DFT results

formula  symmetry  case  theory  work function Φ [eV]
tetragonal TaNb2CrN2(100) slab  P4/nmm  film thickness 9.2 Å  DFT (r2SCAN)  3.74
tetragonal Pt2AuZn3(110) slab  P4/mmm  film thickness 8.0 Å  hybrid DFT (HSE06)  4.67
Hf5RuRh4  -  (110) film, about 9 Å thick, with Cu for the outermost Rh  vdW-DF2  3.63
Ti3Ni2Si4  C2/m  (001) surface, 20.4 Å film  DFT (r2SCAN)  3.86
orthorhombic IrPTe(010) slab  Pmn2_1  film thickness 9.8 Å  SOGGA  4.75
Sc5Bi4Se  -  (001)-oriented slab, ~15 Å thick, indexed on the ordered crystal's axes, outermost Bi replaced by As  DFT (r2SCAN)  3.57
trigonal Co2Ni7(11-20) slab  P-31m  film thickness 8.5 Å  DFT (PBEsol)  4.90
hexagonal Zr4InSiC2(11-20) slab  P-6m2  film thickness 5.0 Å  hybrid DFT (HSE06)  3.38
SrAgZnSi2  I-4m2  (100) surface, 6.4 Å film  DFT (r2SCAN)  3.79
Ti2TaMo2  R-3m  (0001) surface, 13.9 Å film  DFT (PBEsol)  3.66
monoclinic TiMoReS6  Cm  nanosheet, N = 2 layers  DFT-LDA  5.74
BaPt4B4  I4/m  (001) surface, 3.5 Å film  hybrid DFT (HSE06)  3.65